First-principles data

Task: estimate the HSEsol+SOC result for the (0001) facet of Ta2Mo5 (R-3m, #166) (12.8 Å slab) (remark: doubtful: it includes the strain energy of another functional's geometry).
Answer: surface energy 3.45 J/m2